Simulation summary

formula; system; method; mean iridium–ammonia bond length [angstrom]; mean iridium–oxygen distance for inner-sphere water ligands [angstrom]; number of hydrogen bonds donated to outer-sphere water molecules; number of hydrogen bonds accepted from outer-sphere water molecules
[Ir(NH3)5(H2O)]4+ (solvent: water); doublet state, octahedral geometry; B3LYP-D4/C-PCM with 12 explicit outer waters; 2.087; 1.972; 16; 0.00